DFT results

Ru(CH3NC(CH3)NCH2) adsorbed on Ru/Si-terminated CsCl-type RuSi(110) by rev-vdW-DF2 → shortest Ru–Si bond length between adsorbate and surface 2.24 Å, shortest Ru(adsorbate)–Ru(surface) bond length 2.61 Å, shortest N–Ru bond length between adsorbate and surface 2.15 Å, Ru–C bond length in the adsorbate 2.12 Å, Ru–N bond length in the adsorbate 2.12 Å, max. C-N bond length (adsorbate) 1.47 Å